Relaxed structures from a DFT study of the gas-phase ligand exchange Sb(N(CH3)2)3 + SiH2Cl2 → Sb(N(CH3)2)2Cl + SiH2ClN(CH3)2

They can include metastable forms and fragments. Learned potentials proposed many of the starting structures.

The products' complex (6 C, 2 Cl, 20 H, 3 N, 1 Sb and 1 Si atoms, singlet), relaxed in ωB97X-D3(BJ):
33
pbc="F F F"
Sb 0.65 -0.466 -0.599
C -0.71 -0.914 -3.287
H -1.064 -1.738 -3.935
H -0.283 -0.128 -3.94
H -1.584 -0.493 -2.776
N 0.251 -1.413 -2.323
C 1.395 -2.05 -2.952
H 2.123 -2.376 -2.19
H 1.922 -1.379 -3.66
H 1.081 -2.949 -3.513
C -2.181 0.811 -0.607
H -2.807 1.297 0.165
H -2.868 0.281 -1.296
H -1.661 1.6 -1.166
N -1.228 -0.083 0.022
C -1.861 -1.241 0.632
H -2.578 -0.925 1.411
H -2.406 -1.866 -0.102
H -1.108 -1.883 1.121
C 2.287 1.666 1.771
H 2.755 2.002 2.715
H 3.027 1.066 1.21
H 2.048 2.55 1.164
N 1.084 0.879 2.013
C 1.327 -0.291 2.844
H 1.742 -0.021 3.833
H 2.043 -0.969 2.346
H 0.391 -0.846 3.005
Cl 0.997 1.699 -1.51
Si -0.401 1.725 2.189
H -0.659 2.593 1.031
H -1.488 0.814 2.586
Cl -0.233 3.048 3.796

The reactants' complex (6 C, 2 Cl, 20 H, 3 N, 1 Sb and 1 Si atoms, singlet), relaxed in ωB97X-D3(BJ):
33
pbc="F F F"
Sb 0.614 0.954 0.536
C -2.072 0.672 1.784
H -1.696 0.145 2.676
H -1.926 1.753 1.92
H -3.155 0.481 1.707
N -1.401 0.224 0.552
C -1.558 -1.228 0.393
H -2.626 -1.464 0.243
H -0.998 -1.575 -0.482
H -1.2 -1.782 1.273
C 1.165 1.757 -2.266
H 2.073 1.706 -2.895
H 1.191 2.709 -1.714
H 0.284 1.783 -2.935
N 1.124 0.633 -1.348
C 1.138 -0.659 -2.003
H 0.281 -0.78 -2.693
H 2.064 -0.778 -2.597
H 1.106 -1.468 -1.26
C 2.838 -0.951 0.888
H 3.14 -2.006 1.018
H 3.481 -0.34 1.554
H 3.054 -0.662 -0.15
N 1.415 -0.805 1.178
C 1.15 -1.108 2.578
H 0.088 -0.96 2.821
H 1.745 -0.49 3.282
H 1.387 -2.166 2.789
Cl -1.662 2.913 -0.576
Si -2.414 1.034 -1.127
H -3.613 0.562 -0.404
H -1.518 0.164 -1.9
Cl -3.496 1.736 -2.841
